Simulation summary

PET-MAD-S 1.6+D3(BJ) (machine-learned potential) gives the (100) face of BS4V (I-4, No. 82) (t_film = 5.1 Å) a surface formation energy of 0.10 J m⁻².
GGA-PBEsol predicts that the (11-20) face of AlInNSb (P3m1, No. 156) (t_film = 5.8 Å) has a surface formation energy of 0.42 J m⁻².
PET-MAD-S 1.6 (machine-learned potential) predicts that the (010) face of AgBiS (Pnma, No. 62) (t_film = 4.4 Å) has a surface formation energy of 0.31 J m⁻².
PW91 gives the (100) face of Al2CoCu (Pmn21, No. 31) (t_film = 8.3 Å) (remark: doubtful: it includes the strain energy of another functional's geometry) a surface formation energy of 1.21 J m⁻².